Formula  System  Method  Remark  Result
amorphous Si4O5N2  reaction Si-N + HCl → Si-Cl + H-N of one molecule with one Si-N bond, at one 1.84 Å bond picked for a low product, with the attacked Si bonded to 3 O and 1 N, and the leaving N to 3 Si at angles of 110° and 142° to the bond  PBE0-D3(BJ) on r²SCAN+rVV10 geometries  barely checked against measurements; a learned potential made the glass; probably about 0.2 eV too low, to judge by coupled cluster on molecules  ΔE‡ (relative to the separated gas molecule and glass) 1.62 eV; transition-state energy above the molecule's lowest state beside the bond 0.07 eV
hydrogenated amorphous silicon carbonitride (SiCN:H) with 21% H (modelled as Si46N32C26H28)  reaction Si-H + HCl → Si-Cl + H2 of one molecule with one Si-H bond, at one 1.5 Å bond picked as typical, with the attacked Si bonded to H at 1.50, C at 1.78, C at 1.82 and C at 1.97 Å, and the leaving H to 1 Si  PBE0-D3(BJ) on r²SCAN+rVV10 geometries  barely checked against measurements; the glass is a bond-switching model; other bonds change too; this glass's gap and easiest reactions may be those of defects; probably about 0.2 eV too low, to judge by coupled cluster on molecules  ΔE‡ (relative to the separated gas molecule and glass) 0.92 eV; transition-state energy above the molecule's lowest state beside the bond 1.49 eV
amorphous-phase InGaZnO4  reaction In-O + H2S → In-SH + H-O of one molecule with one In-O bond, one typical site: 2.19 Å bond, attacked In with 6 O neighbors, leaving O with 4 In neighbors, angles to the bond 108°, 112° and 139°  r²SCAN+rVV10  barely checked against measurements; a learned potential made the glass; other bonds change too; probably about 0.2 eV too low, to judge by coupled cluster on molecules; the search is unsure in glasses with a metal; the attacked bond doesn't fully break  ΔE‡ (relative to the separated gas molecule and glass) 2.62 eV; transition-state energy above the molecule's lowest state beside the bond 0.32 eV
bare a-Al2O3 slab  ligand transfer O* + MoF6 → O-MoF5* + F*, which hands F to a top Al atom (originally bonded to 3 O), 1.11 nm² supercell  rev-vdW-DF2//r²SCAN+rVV10  not checked against measurements; a higher saddle may lie on the way; one patch of a glass that a learned potential made  transition-state energy relative to the separated reactants -2.07 eV; reverse reaction barrier 0.16 eV
fluorosilicate glass (SiOF) with 7% F (modelled as Si36F8O68)  reaction Si-F + H2S → Si-SH + HF of one molecule with one Si-F bond, at one 1.58 Å bond picked as typical, with the attacked Si bonded to F at 1.58, O at 1.60, O at 1.60 and O at 1.62 Å, and the leaving F to 1 Si  rev-vdW-DF2 on r²SCAN+rVV10 geometries  barely checked against measurements; the glass is a bond-switching model; probably about 0.2 eV too low, to judge by coupled cluster on molecules  ΔE‡ (relative to the separated gas molecule and glass) 1.61 eV; transition-state energy above the molecule's lowest state beside the bond 2.06 eV
clean β2(2×4) reconstruction of InAs(001)  reaction H2O(g) → OH* + H* (dissociative adsorption) at the two atoms of one dimer (bare As and bare As), top-layer dimer, 2.96 nm² cell  RPBE//r²SCAN+rVV10  r2SCAN+rVV10 missed its lab check on barriers; a higher saddle may lie on the way  transition-state energy relative to the separated reactants 2.07 eV; E_a,rev 0.65 eV
amorphous-phase SiO2, θ(F) = 4.1 nm⁻²  etch step (*O)2SiF2 + CF3(g) → (*O)SiF2• + *OCF3 (CF3• breaking the Si-O back bond, from the O side; once the site has reacted with 1 HF), Si site, starting bonds (Å): F 1.56, F 1.57, O 1.60, O 1.60, cell 1.45 nm²  HSE06-D3(BJ)//r²SCAN+rVV10  this method missed its lab check on barriers; a structure isn't fully relaxed; one patch of a glass that a learned potential made; one site of one small amorphous model; semilocal DFT tends to lower or remove radicals' barriers; the surface is metastable, as it has a lower form  transition-state energy relative to the separated reactants 3.56 eV
Cl-covered Ge(001)-2×1  reaction SiH2(g) + Cl* → SiH2Cl* (insertion in a surface bond) at a surface Sn atom next to Ge, 2.56 nm² cell  r²SCAN+rVV10  not checked against measurements; a lower path may exist; a structure isn't fully relaxed  transition-state energy relative to the separated reactants -1.68 eV
porous organosilicate glass (SiCOH) with two methyl groups to three Si (modelled as Si27C18O45H54)  reaction Si-CH3 + HBr → Si-Br + CH4 of one molecule with one Si-CH3 bond, at one 1.84 Å bond picked as typical, with the attacked Si bonded to 3 O and 1 C, and the leaving C to 3 H and 1 Si at angles of 110°, 111° and 112° to the bond  r²SCAN+rVV10  barely checked against measurements; the glass is a bond-switching model; probably about 0.2 eV too low, to judge by coupled cluster on molecules  ΔE‡ (relative to the separated gas molecule and glass) 1.44 eV; transition-state energy above the molecule's lowest state beside the bond 1.82 eV
amorphous-phase WO3  reaction W-O + H2S → W-SH + H-O of one molecule with one W-O bond, single typical site: bond length 1.93 Å, W under attack with 6 O neighbors, departing O with 2 W neighbors and a bond angle of 109°  r²SCAN on r²SCAN+rVV10 geometries  barely checked against measurements; a learned potential made the glass; its cells are open ones, with large voids; probably about 0.2 eV too low, to judge by coupled cluster on molecules; the search is unsure in glasses with a metal; the attacked bond doesn't fully break; a higher saddle may lie on the way  ΔE‡ (relative to the separated gas molecule and glass) 0.97 eV; transition-state energy above the molecule's lowest state beside the bond 1.22 eV
Si(100)(2×1)-H, one H atop each dimer atom  etch step I(g) → I (on its neighbour Si), with the surface's Si-Si (the named bond) parted, and Si-H formed (the first reaction of I• near the Si-Si dimer bond of (*Si)2(*SiH)SiI), 1.18 nm² supercell  HSE06-D3(BJ)//r²SCAN+rVV10  this method missed its lab check on barriers; a barrierless path may exist; another bond may react more easily; semilocal DFT tends to lower or remove radicals' barriers; the etchant has already bound at the start; the saddle may be that of another motion; without the halogen atom's spin-orbit coupling  transition-state energy relative to the separated reactants -0.63 eV
amorphous SiOₓ with x = 1.75 (modelled as Si40O70)  reaction Si-Si + HBr → Si-Br + H-Si of one molecule with one Si-Si bond, at one 2.3 Å bond picked for a low product, with the attacked Si bonded to 3 O and 1 Si, and the leaving Si to 3 O and 1 Si at angles of 110°, 110° and 111° to the bond  r²SCAN+rVV10  barely checked against measurements; the glass is a bond-switching model; other bonds change too; probably about 0.2 eV too low, to judge by coupled cluster on molecules  ΔE‡ (relative to the separated gas molecule and glass) 2.29 eV; transition-state energy above the molecule's lowest state beside the bond 1.19 eV